{"formula": "XeF₃(010) covered by tetragonal PbTiO₃(100)", "xc": "r2SCAN+rVV10", "work of separation per unit area [J/m^2]": 1.07, "closest atomic contact across the interface [Å]": 1.82, "interfacial dipole [eV]": -0.338}